crystal & system & method & remark & result \\
\hline
a-SiO$_{2}$ (4.1 OH/nm²) & reaction O-[C3H9Si]* + CoCp(CO)2 → O-Co(CO)2* + [C3H9Si]C5H5 (CoCp(CO)2 = dicarbonyl(cyclopentadienyl)cobalt) at a full inhibitor layer of (dimethylamino)trimethylsilane (bound by SiMe3(NMe2) + H* → SiC3H9* + C2H7N; 2.8 per nm²), 1.45 nm² cell, gas at 10 Pa & transition-state theory on r²SCAN+rVV10 & not checked against measurements; from a constrained structure, not a true saddle; one patch of a glass that a learned potential made; the slab has a lower form; with estimated vibrations & log10 of the prefactor of the reaction from the adsorbed state in s⁻¹ at 250 °C 12.8 \\
bare W(110) surface & reaction Hf(NMe2)4 → C8H23HfN4* + H* (by C-H scission; Hf(NMe2)4 = tetrakis(dimethylamido)hafnium) at a full inhibitor layer of butylsilane (bound by SiH3(nBu) → SiC4H11* + ½ H2; 4.7 per nm²), 1.48 nm² cell, gas at 10 Pa & transition-state theory on rev-vdW-DF2//r²SCAN+rVV10 & not checked against measurements; a product has no bond to the surface, and might desorb; with estimated vibrations & log10 of the backward rate constant (s⁻¹) at 250 °C 2.5 \\
clean TiN(100) & reaction [C6H6O3P]* + Ru(tmm)(CO)3 → [C6H6O3P]Ru(tmm)(CO)2* + CO (Ru(tmm)(CO)3 = tricarbonyl(trimethylenemethane)ruthenium) at a full inhibitor layer of phenylphosphonic acid (bound by PhPO3H2 → PC6H6O3* + ½ H2; 4.5 per nm²), 1.78 nm² cell & optB88-vdW//r²SCAN+rVV10 & not checked against measurements; from a constrained structure, not a true saddle; its electronic state is in doubt & reaction barrier from the adsorbed state 5.65 eV \\
amorphous HfO2 with 6.7 OH per nm² & reaction Hf(NEtMe)4 → HfC12H32N4(H)* (in which the surface's O-H bond parts, with what it took from the surface in brackets; Hf(NEtMe)4 = tetrakis(ethylmethylamido)hafnium) at a full inhibitor layer of trimethoxy(propyl)silane (bound by Si(nPr)(OMe)3 + H* → SiC5H13O2* + CH4O; 2.5 per nm²), 1.19 nm² cell, gas at 10 Pa & transition-state theory on r²SCAN+rVV10 & not checked against measurements; an unconfirmed saddle; one patch of a glass that a learned potential made; other bonds change too; with estimated vibrations & log10 of the backward rate constant (s⁻¹) at 250 °C 2.4 \\